Calculations on Nb2IrPdSi2 in Pmc21 with DFT-PBEsol yield a density of states within about 0.4 eV of the Fermi level of 0.496 states/eV per atom.
With DFT-r2SCAN, we obtain for substitutional Ga on the Nb site (Ga$_{\mathrm{Nb}}$) in orthorhombic perovskite potassium niobate (1/6 substitution) a substitution energy of 7.98 eV.
With DFT-HSE06, we obtain for the (010) surface of Ti3Ru3Ni2Al2 in Amm2 (6.2 Å film) a computed band gap of 0.00 eV.
Calculations on the (001) surface of Ta8Nb3 in C2/m (10.9 Å film) with HISS yield a work function of 3.76 eV.
Calculations on Rb$_{2}$LiTiCl$_{6}$ in P$\bar{3}$m1 with DFT-HSE06 yield a lattice constant a of 7.168 Å, a lattice constant c of 6.069 Å, a density of 2.696 g/cm³ and a mean distance to the nearest neighbour of 2.665 Å.
With DFT-PBEsol, we obtain for the BaNiCu$_{2}$(11$\bar{2}$0) surface in R$\bar{3}$m (4.2 Å thick layer) a surface energy of 1.07 J/m².
Calculations on substitutional Br on the Te site (Br$_{\mathrm{Te}}$) (6-fold site) in rhombohedral arsenic telluride (1/21 substitution) with DFT (LDA) yield a computed gap between filled and empty levels of 0.000 eV.
Calculations on V$_{5}$S$_{4}$ in I4/m with SG4 yield a density of states within about 0.4 eV of the Fermi level of 0.649 states/eV per atom.